According to r²SCAN, a Pt(111)/a-HfO2/Pt(111) stack (IF2) (remark: one small model of the interface) has an areal density of Pt-Hf bonds from electrode to oxide of 6.9 per nm², a mean length of Pt-Hf bonds from electrode to oxide of 3.03 Å, an areal density of Pt-O bonds from electrode to oxide of 5.9 per nm² and a mean length of Pt-O bonds from electrode to oxide of 2.11 Å.